formula & space group & system & theory & remark & result \\
\hline
SbTe2 & P-3m1 & (01-11) surface & rev-vdW-DF2 & - & surface energy γ 0.33 J/m² \\
MgCoOS & P63mc & - & HSE06 hybrid DFT & - & theoretical E_gap 2.60 eV \\
monoclinic Mg8Sb15SeSn8 & C2, monoclinic & - & HSEsol & - & formation energy per atom -0.20 eV atom⁻¹ \\
AlO(HNO3)13(XeF2)16(NO3)2(OH)·H2O & Cm & - & r2SCAN+D4 & - & theoretical density 3.27 g/cc; formation energy ΔEcp relative to the most competing phases 200 meV/atom; N(EF) 0.08 per eV per atom \\
orthorhombic Gd2O6W & P2_12_12_1, orthorhombic & - & r2SCAN meta-GGA & - & bulk elastic modulus 142 GPa \\
monoclinic ordered GaSe0.75S0.25 & Cm, monoclinic & - & r2SCAN+rVV10 & - & modulus of rigidity (G) 20 GPa; Young's modulus of elasticity 50 GPa \\
hexagonal Tb2Tl & P6_3/mmc, hexagonal & NM calculation & r2SCAN meta-GGA & - & theoretical density 10.25 g/cc; N(EF) 1.521 per eV per atom \\
polar orthorhombic O2Zr & - & He_{i} center & r2SCAN meta-GGA & - & single-atom helium binding energy in the host -1.64 eV; excess volume of the cell with one added He atom over the pristine cell 4.1 Å³; Δμ_tot of the cell upon incorporation of a single He atom 0.00 Bohr magnetons \\
hexagonal Be2Ti(11-22) & P6/mmm, hexagonal & - & r2SCAN+rVV10 & - & surface energy γ 2.56 J/m² \\
CaGeO3 perovskite & Pnma, orthorhombic & F_{O} center & a hydrogen-like model (on r2SCAN's band mass) & a hydrogen-like estimate & donor ionisation energy (EC − ED) 0.02 eV; ionization energy of the deepest defect level, measured from the nearer band edge 0.02 eV \\
MoPt2-type Pt2W(0 0 1) & - & - & r2SCAN meta-GGA & - & electron work function 5.52 eV \\
orthorhombic B4Ca2PtRh4(1 3 3) & Fmmm, orthorhombic & - & r2SCAN meta-GGA & - & electron work function 3.98 eV \\
TmNiSi2 & Cmcm & (131) surface, no spin & r2SCAN meta-GGA & - & electron work function 4.15 eV \\
triclinic B4O11Sc2Sr2 & P-1, triclinic & - & r2SCAN meta-GGA & - & modulus of rigidity (G) 53 GPa; Young's modulus of elasticity 137 GPa \\
trigonal Cd7Dy2 & P-3m1, trigonal & - & r2SCAN meta-GGA & - & formation energy per atom -0.25 eV atom⁻¹ \\
Hf3ZrO8 & P-1 & element: Hf & r2SCAN meta-GGA & - & avg. screening shift (Hf 4f7/2) 1.92 eV \\